{"formula": "titanium cobalt rhodium antimonide Ti2CoRhSb2", "sg": "Pm", "xc": "HSE06", "calculated minimum direct energy gap [eV]": 1.22, "calculated Eg^SOC [eV]": 1.06, "calculated smallest same-k valence-to-conduction gap with SOC [eV]": 1.19}
{"formula": "H7LiO16S4", "sg": "P1", "xc": "HSE06", "calculated minimum direct energy gap [eV]": 8.20, "calculated Eg^SOC [eV]": 8.15}
{"formula": "C10H12IN3O", "sg": "P-1", "xc": "r²SCAN+rVV10", "calculated minimum direct energy gap [eV]": 2.63, "calculated Eg^SOC [eV]": 2.39}
{"formula": "C3H4KN9O3", "sg": "P-1", "xc": "r²SCAN+rVV10", "calculated minimum direct energy gap [eV]": 2.60}
{"formula": "PbNpBO6", "sg": "C2", "xc": "r2SCAN", "calculated minimum direct energy gap [eV]": 0.86, "calculated Eg^SOC [eV]": 0.64}
{"formula": "barium aluminum molybdenum oxide Ba5AlMo2O11", "sg": "Pnma", "xc": "HSE06", "calculated minimum direct energy gap [eV]": 1.69}
{"formula": "SrAgBr2Cl", "sg": "P21/m", "xc": "HSE06", "calculated minimum direct energy gap [eV]": 3.55, "calculated Eg^SOC [eV]": 3.53}
{"formula": "sodium thallium magnesium bromide NaTlMgBr6", "sg": "P-31c", "xc": "r²SCAN+rVV10", "calculated minimum direct energy gap [eV]": 1.99, "calculated Eg^SOC [eV]": 1.90}
{"formula": "Cm2MoN4", "sg": "Fddd", "xc": "r2SCAN", "calculated minimum direct energy gap [eV]": 1.14}
{"formula": "Mn3V2O8 (manganese(II) orthovanadate)", "sg": "I-4", "xc": "HSE06", "calculated minimum direct energy gap [eV]": 2.87}
{"formula": "jeppeite (K2Ti6O13)", "sg": "C2/m", "observed": "band gap 3.5 eV (powder)", "xc": "HSE06", "calculated minimum direct energy gap [eV]": 4.56, "calculated Eg^SOC [eV]": 4.50}
{"formula": "orthorhombic lanthanum dititanate", "sg": "Cmc21", "observed": "La2Ti2O7 (monoclinic perovskite, P21): band gap 3.8 eV", "xc": "HSE06", "calculated minimum direct energy gap [eV]": 4.62, "calculated Eg^SOC [eV]": 4.45}